First-principles data

Formula; System; Theory; Remark; Result
unmodified copper (110); ordered monolayer of the amine C18H39N (R-NH2 → RNH2*, R = octadecyl), coverage 4.46 molecules nm⁻², 2 per surface cell; optB88-vdW on rev-vdW-DF2 geometries; "this kind of calculation missed its lab check; such changes were mostly too negative; noisy by about 0.05 eV; a thicker slab binds a little more weakly"; change in work function on coating -2.53 eV
gas-phase abstraction Sc(acac)3 + CH3 → Sc(CH3C(O)CHC(CH2)O)(acac)2 + CH4; acac: acetylacetonate; transition-state theory with Eckart tunneling on PW6B95-D3(BJ)//ωB97X-D3(BJ); not checked against measurements; "log10 of the rate constant in cm³ molecule⁻¹ s⁻¹ (100 °C, high-pressure limit) -16.5; log10 of the rate constant in cm³ molecule⁻¹ s⁻¹ (200 °C, high-pressure limit) -16.0; log10 of the rate constant in cm³ molecule⁻¹ s⁻¹ (300 °C, high-pressure limit) -15.5; log10 of the rate constant in cm³ molecule⁻¹ s⁻¹ (400 °C, high-pressure limit) -15.1"
Zn diffusion along the coincidence interface between Cu (111) and Ti (0001); domain matching at 4:3 surface unit cells, 30° twist, Ti carrying strains of -0.6% and -0.6%; r²SCAN; "this method missed its lab check; an idealized interface"; "energy of the substitutional Zn above the most stable state of Zn there 0.00 eV; energy of the pair of substitutional Zn and a vacancy on Cu sites above the most stable state of Zn there 0.65 eV; energy of the Zn interstitial or interstitialcy above the most stable state of Zn there 1.20 eV"
Mn_1 on Pd(100); -; transition-state theory on PBEsol; "the same calculation in r2SCAN+rVV10 missed its lab check on barriers; the prefactor is assumed, and may be tenfold off"; "rate per path of exchange with a surface atom (25 °C) 0.095 s⁻¹; rate per path of exchange with a surface atom (100 °C) 51 s⁻¹; rate per path of exchange with a surface atom (250 °C) 67000 s⁻¹; rate per path of exchange with a surface atom (400 °C) 3.6e+06 s⁻¹"
bare anatase TiO2(101); "O atom (bonded to Ru, and to Ti of the surface; one of 2 alike) of intact adsorbed RuO4, coverage 0.86 per nm²"; r²SCAN+rVV10; -; "bond length O-Ru 1.70 Å; bond length O-Ti (to the surface) 2.45 Å; height above the adsorbate-free surface's top heavy atom 1.3 Å"
the gas-phase dissociation WCl5(OtBu) → WCl5 + OtBu; -; PBE0-D3(BJ)//ωB97X-D3(BJ); not checked against measurements; bond dissociation energy at 0 K 2.94 eV
substitutional Sn on the Al site at the Σ3 (111)[1-10] symmetric tilt grain boundary of CsCl-type NiAl; substitutional at the most open Al site, one solute per 0.57 nm²; r²SCAN; not checked against measurements; segregation energy from a substitutional site in bulk NiAl (negative if bound) -0.90 eV
hydroxylated hexagonal La2O3(0001) with a surface OH concentration of 10.0 × 10¹⁴ cm⁻²; "C atom (in C3H7AlO; bonded to H, O and 2 C) of the adsorbed product of the step O-H* + O-AlMe(OiPr)* → (O)2Al(OiPr)* + CH4 (earlier: AlMe2(OiPr) monomer binds at O-H and loses Me as CH4), areal coverage of 0.83 per square nanometer"; PBEsol ΔSCF on r²SCAN+rVV10 geometries; "its lab check passed, but had no case like this; one of several forms of this termination; the surface is metastable, as it has a lower form; the product may have lower forms; a little less sure, as it converged slowly"; core-level C 1s binding energy (from the vacuum level of the adsorbate-free surface, calibrated to one measured line) 290.54 eV
diamond(100)-(2×1), with one H on each dimer atom; etch step (*C)2(*CH)CH + NF2(g) → (*C)2(*CH)C• + NHF2(g) (NF2• taking H), 1.01 nm² cell; rev-vdW-DF2//r²SCAN+rVV10; "r2SCAN+rVV10 missed its lab check on barriers; semilocal DFT tends to lower or remove radicals' barriers"; "activation barrier (from the adsorbed state) 0.89 eV; transition-state energy (relative to the separated reactants) 0.78 eV; overall barrier (largest rise from any state to a later one, desorption included) 1.43 eV"
Si30C10O55H30 supercell representing OSG (SiCOH) with 1 terminal methyl per 3 Si; reaction Si-CH3 + CH3OH → Si-OCH3 + CH4 of one molecule with one Si-CH3 bond, chosen typical bond 1.83 Å, attacked Si first shell O at 1.61, 1.63, 1.65 Å plus C at 1.83 Å, leaving C 3×H + 1×Si inclined 110°, 111°, 112° to the bond; transition-state theory on r²SCAN+rVV10; "not checked against measurements; the glass is a bond-switching model; no tunnelling or back reaction"; log10 of the prefactor in s⁻¹ (including the zero-point term, 900 °C) 11.0
the gas-phase ligand exchange Cu(acac)2 + Al(CH3)3 → Cu(acac)(CH3) + Al(acac)(CH3)2; acac: acetylacetonate; transition-state theory with Eckart tunneling on r²SCAN-D4//ωB97X-D3(BJ); "not checked against measurements; overstated, as the saddle lies below the reactants"; "log10 of the rate constant in cm³ molecule⁻¹ s⁻¹ (100 °C, high-pressure limit) -16.3; log10 of the rate constant in cm³ molecule⁻¹ s⁻¹ (200 °C, high-pressure limit) -16.2; log10 of the rate constant in cm³ molecule⁻¹ s⁻¹ (300 °C, high-pressure limit) -16.0; log10 of the rate constant in cm³ molecule⁻¹ s⁻¹ (400 °C, high-pressure limit) -15.9"
fluorinated monoclinic ZrO2(-111), with 18.0 F per nm²; "reaction Zr* + 4 F* + 2 HNMe2(g) → Zr vacancy + ZrF2(NMe2)2(g) + 2 HF(g) at a top Zr atom (originally bonded to 6 F; already out on the surface, 6.4 Å from its lattice site), in a rebuilt form of the surface, 1.33 nm² cell"; HSE06-D3(BJ)//r²SCAN+rVV10; "r2SCAN+rVV10 missed its lab check on which materials etch; the surface has many rebuilt forms, and lower ones may exist; the surface is metastable, as it has a lower form"; overall reaction energy per atom removed 4.65 eV